formula & system & method & remark & E$_{em}$^vert (e⁻ capture, initial q = +2) [eV] & Franck-Condon photoionization energy for electron release from charge +1 [eV] \\
\hline
m-HfO$_{2}$ & La on the Hf site neighboring C on the O site (LaHf–CO), on O bonded to 3 Hf at 2.08 Å on average, magnetization 1 μB per cell at charge +2 and 2 μB per cell at charge +1, not the lowest-energy form at charge +1 & DD-r2SCAN & it has rearranged away from the named sites; one charge is never the lowest (negative U); such values missed their lab check & 1.06 & 3.24 \\